Calculated properties

Crystal  Symmetry  System  Functional  Remark  Result
LaBiO2S  No. 156  -  PET-OMAD-S (machine-learned potential)  -  C44 43.94 GPa; ν_VRH 0.294; longitudinal wave velocity of the polycrystalline aggregate 4.506 km s⁻¹; aggregate shear-wave velocity V_S 2.436 km s⁻¹; Debye temperature (elastic) 304.4 K
ZrSi2CGe2  No. 44  -3% equibiaxial strain in (100)  HISS  -  theoretical electronic band gap 0.00 eV
Li4PbSb2  No. 166  -  PBEsol  doubtful  electron effective mass 0.21 m_0
CsAgO2  No. 15  -  SevenNet-l3i5+D3(BJ) (machine-learned potential)  -  average volume per atom 24.6 Å³ per atom
Nb2Ni  I4/mcm  +2.4% biaxial strain in the (100) plane  HSE06  without LO-TO splitting  top zone-centre optical mode 304 cm^-1
InB4N5  No. 44  -  r2SCAN  -  largest In–ligand distance in the first coordination shell 2.057 Å
Co2AlSi  No. 225  -0.8% equibiaxial strain in (110)  PBEsol  without LO-TO splitting  top zone-centre optical mode 384 cm^-1
BiMoN3  No. 63  -  HSE06  -  theoretical electronic band gap 0.88 eV